DFT results

* TiB2 in No. 141: r2SCAN ΔE_f -1.09 eV/atom; vs experiment: TiB2 (AlB2 type, P6/mmm): formation enthalpy -323.84 kJ/mol, or -1.1188 eV/atom (298 K)
* Ba2SiS4 in No. 62: r2SCAN net magnetic moment μ 0.00 μB per atom